Crystal & Space group & observed & Theory & Calculated band-gap energy [eV] \\
\hline
Cr₁₆NiBeCd₆S₃₂ & Cm, no. 8 & - & HSE06 & 1.60 \\
TiHfYLa₂LiO₉ & P-1, no. 2 & - & HSE06 & 5.21 \\
Li3AlSiO4(CO3) & P-1 & - & HSE06 & 7.40 \\
RuXeF₇ & P2₁/c, no. 14 & - & HSE06 & 3.51 \\
CuGaO₃ (copper gallium oxide) & R-3m, no. 166 & - & r2SCAN & 0.95 \\
wurtzite MgTe & P6₃mc, no. 186 & band gap 3.49 eV (β, wurtzite, direct) & HSE06 & 3.38 \\
Al₂W₃N₆ (aluminum tungsten nitride) & Cmcm, no. 63 & - & HSE06 & 1.37 \\
orthorhombic BaSi₂ & - & band gap 1.3 eV & DD-RSH-CAM with spin-orbit coupling & 1.39 \\
Sc₂OH₄ & R3m, no. 160 & - & r2SCAN & 0.17 \\
Sr7Ga4HfTa4O24 & R3 & - & r2SCAN & 3.49 \\
Zn₂RhO₄ (zinc rhodium oxide) & Imma, no. 74 & - & HSE06 & 0.84 \\
ilmenite-type PbCaO₃ & - & - & DD-r²SCANH with spin-orbit coupling & 3.65 \\